Simulation summary

PBE predicts that ZnSnTe2 (zinc tin telluride) (space group No. 123) (remark: doubtful: it includes the strain energy of another functional's geometry) has an energy of mixing from SnTe and ZnTe in the Fm-3m structure of 51.84 meV/atom.